Task: estimate the r2SCAN result for polar orthorhombic (Pca21) Hf0.5Zr0.5O2 with Y on 6.25% of the cation sites and compensating vacancies on 1.56% of the O sites ((001) film at +2% biaxial strain, one quasi-random Hf15Zr15Y2O63 cell, uniform polarization reversal with oxygen crossing the cation planes, through Pbcm) (remark: the same calculation in r2SCAN+rVV10 missed its lab check; real films switch at far lower fields).
Answer: homogeneous-switching coercive field from the path's steepest slope, forward 17.3 MV/cm and Ec,int from the path's maximum slope, backward direction 16.7 MV/cm

Task: estimate the PBEsol ΔSCF on r2SCAN+rVV10 geometries result for an F atom (bonded to C; one of 3 alike) of intact adsorbed CF4 on bare alpha-Al2O3 (0001) (coverage 0.73 × 10¹⁴ cm⁻²) (remark: not checked against measurements).
Answer: F 1s core-level shift with respect to C-bound F in gaseous CF4 -0.13 eV

Task: estimate the ωB97M(2)//PBE0-D3(BJ) result for the gas-phase reaction W(OiPr)6 → W(OH)(OiPr)5 + propene (remark: not checked against measurements).
Answer: ΔH(298 K) of reaction 84.8 kJ mol⁻¹

Task: estimate the r2SCAN on r2SCAN+rVV10 geometries result for a Cl atom (bonded to 2 Ru and Al of the surface; one of 3 alike) of reacted GeCl4 (split into ClGe (on Ru) and 3 × Cl (on Al and Ru)) on bare RuAl(110) (coverage 1.00 per nm²) (remark: other products may be lower).
Answer: net Bader charge of the chlorine atom in the ground state -0.61 e, Bader charge of Cl with the core hole (hole charge included) -0.10 e, increase in the adsorbate's Bader electron population with the core hole (an overestimate of the charge transfer) 0.62 and highest minus lowest initial-state Cl 2p3/2 core-level shift (CLS) among like atoms 0.10 eV

Task: estimate the PBEsol on HSE06 geometries result for the N–N complex (N_O–N_O) in baddeleyite-type HfO2 (charge +2, spin 1, on the O site with 3 Hf at a mean 2.08 Å and the O site with 3 Hf at a mean 2.08 Å, about C1 symmetry, nucleus: O with 4 Hf at 2.15 to 2.25 Å, 2.84 Å from the atom with the most spin) (remark: the sign means little, as η is near 1).
Answer: CQ(¹⁷O) -0.68 MHz

Task: estimate the harmonic transition-state theory on rev-vdW-DF2 result for Ta(CH3CH(CH2)CH3)Cl4* → TaCl4* + CH3CH(CH2)CH3* on the Al-terminated Al3Ta(110) surface (remark: this method missed its lab check on barriers; the program warned about an electronic state).
Answer: common logarithm of the rate constant of the back reaction in s⁻¹ per site, at 300 °C and unit coverages -1.2

Q: What does r2SCAN+rVV10 give for a C atom (bonded to H and 2 C, and to 3 Mo of the surface) of intact adsorbed CoCp2 on bare Mo(110) (coverage 0.89 per nm²) (remark: partly dissociated, with a bond stretched by over 18%)?
A: The carbon–hydrogen bond length is 1.12 Å, the lower end of the C–C bond-length range is 1.47 Å, the maximum bond distance r_max(C–C) is 1.52 Å, the length of the shortest bond from carbon to surface molybdenum is 2.32 Å, the d_max(C–Mo) to the surface is 2.46 Å and the vertical offset Δz from the highest non-H atom of the pre-adsorption surface is 1.8 Å.

Task: estimate the transition-state theory on rev-vdW-DF2 on r2SCAN+rVV10 geometries result for one H2 molecule in amorphous porous organosilicate (SiCOH) with a 2:3 molar ratio of methyl groups to silicon (Si27C18O45H54 structural model) (remark: not checked against measurements; the glass is a bond-switching model; may be far too high, as there is hardly a barrier; uncertain by an order of magnitude or more; a real film may be far more permeable; in some cells a lower path may be missing, or the gas only turns or shifts at the saddle, or the top is approximate, as no saddle converged, or one of the path's saddles is unconfirmed, so the barrier may be too low).
Answer: log₁₀[P/(mol m⁻¹ s⁻¹ Pa⁻¹)] for the dilute gas at 25 °C, 5-cell median -11.0, log₁₀[P/(mol m⁻¹ s⁻¹ Pa⁻¹)] for the dilute gas at 200 °C, 5-cell median -11.1 and log₁₀[P/(mol m⁻¹ s⁻¹ Pa⁻¹)] for the dilute gas at 400 °C, 5-cell median -11.0

Q: What does LC-ωPBE-D3(BJ)/SMD//B3LYP-D4 with no outer waters and a literature proton hydration energy give for the aqueous-phase deprotonation reaction CH6N⁺ → CH5N + H⁺ (ligand, in any protonation state: methylamine) (remark: the same calculation in ωB97M-V/SMD missed its lab check; the method's mean absolute error on like measurements is 3.8 log units)?
A: The acid ionization constant (pK_a) at 25 °C is 10.7.

Q: What does harmonic transition-state theory on optB88-vdW//rev-vdW-DF2 give for Ir(CH2CHCH2)3* dissociation to Ir(CH2CHCH2)2(CH2CHCH)* + H* at the (211) surface of iridium (remark: the same calculation in rev-vdW-DF2 missed its lab check on barriers)?
A: The log10 kf(200 °C) in s⁻¹ is 12.2, the log10 kf(300 °C) in s⁻¹ is 12.4, the log10 kf(400 °C) in s⁻¹ is 12.6, the common logarithm of the rate constant of the back reaction in s⁻¹ per site, at 300 °C and unit coverages is 4.6 and the log10 of the reaction probability per gas-surface collision at 300 °C is 0.0.

Task: estimate the r2SCAN+rVV10 result for N2 adsorbed on TiN(111), with a full layer of NH in the places of the next N (coverage 1.08 per nm², intact) (remark: not checked against measurements; an idealized termination).
Answer: adsorption energy (negative if bound) -0.12 eV

Task: estimate the r2SCAN result for F migration by the interstitial mechanism in rhombohedral LaAlO3 (R-3c) (path: the lowest for long-range travel, charge -1) (remark: rough, as the host's stress is far from linear; a rival form or path lies close; depends on the cell's size; not checked against measurements).
Answer: lowest principal value of the elastic dipole difference, saddle point minus orientation-averaged ground state (positive = expansive) -13.8 eV, middle eigenvalue of ΔP = P_saddle − ⟨P_ground state⟩, with ⟨ ⟩ the average over orientations (positive for lattice expansion) 6.4 eV and largest principal value of the saddle-point elastic dipole tensor relative to the orientationally averaged ground-state dipole tensor (positive for lattice expansion) 27.3 eV

Q: What does PBE0-D3(BJ)//ωB97X-D3(BJ) give for the gas-phase dissociative electron attachment e⁻ + ZnMe(O2CH) → Zn(O2CH) + CH3⁻ (remark: not checked against measurements)?
A: The minimum energy thermochemically required for the reaction at 0 K is 3.10 eV.

Q: What does r2SCAN give for an interstitial O2 molecule in amorphous In-Ga-Zn oxide (In:Ga:Zn = 2:3:1) (charge -1, as a superoxide ion, with O bonded to Ga at 2.13 Å, and O bonded to Ga at 2.12 Å, Zn at 2.18 Å) (remark: a learned potential made the glass)?
A: The bond distance R_O–O is 1.332 Å, the harmonic wavenumber of the highest localised defect vibration (host immobilised) is 1154 1/cm and the mean QTAIM charge of those O atoms is -0.41 e.

Q: What does r2SCAN+rVV10 give for SiCl4 adsorbed on GaN(10-10), with one OH on each top Ga and one H on each top N (coverage 1.01 per nm², intact) (remark: at best metastable, as a reacted form is lower in r2SCAN+rVV10)?
A: The adsorbate net charge from Bader analysis is 0.01 e and the vacuum level shift ΔE_vac due to adsorption is 1.49 eV.

Q: What does RPBE//rev-vdW-DF2 give for the reaction IrCp(CO)2* + H* → Ir(CO)2* + CpH* on Si-terminated IrSi(011) (axes b < a < c) (remark: the saddle is only one stage's, and another may be higher; DFT didn't follow the whole path; an earlier saddle may be higher)?
A: The activation barrier from reactants adsorbed at infinite separation is 0.98 eV.